GGA-PBE predicts that tetragonal Ru2PtCoAl (No. 107) (remark: doubtful: it relaxed to a cell whose proportions differ from the given one's by over 8%) has a net magnetization of 0.41 μB per atom.
GGA-PBEsol predicts that hexagonal NdNiPdAl3 (No. 194) has a net magnetization of 0.57 μB per atom.
r2SCAN meta-GGA gives CoInFeO4 (Imma) a net magnetization of 0.28 μB per atom.
r2SCAN meta-GGA gives rhombohedral Sr3BiCoO6 (No. 167) a net magnetization of 0.00 μB per atom.
WC predicts that Be12V (I4/mmm) has a net magnetization of 0.03 μB per atom.
DFT-LDA predicts that Cu2CoPtAl4 (Cmmm) has a net magnetization of 0.03 μB per atom.
PBE+D3(BJ) gives trigonal MoVS2Se2 (No. 156) (+2.4% (0001) biaxial strain) a net magnetization of 0.13 μB per atom.
GGA-PBEsol gives orthorhombic MnFePtCo5 (No. 47) (under uniaxial strain of +1% in the [010] direction) a net magnetization of 1.75 μB per atom.
r2SCAN meta-GGA gives monoclinic CsCuCoF5 (No. 15) a net magnetization of 0.00 μB per atom.
PBE+U gives LiFe2Ga3O8 (Pmna) a net magnetization of 0.00 μB per atom. In the lab, Li0.5FeGa1.5O4 (alloy) shows a saturation moment per atom of 0.2 μB (78 K, quenched from 900 °C).
GGA-PBEsol gives orthorhombic MnNi (No. 38) (under uniaxial strain of +1% in the [010] direction) a net magnetization of 0.00 μB per atom.
GGA-PBE gives monoclinic CrMnSi2 (No. 4) (under uniaxial strain of +3% in the [010] direction) a net magnetization of 0.55 μB per atom.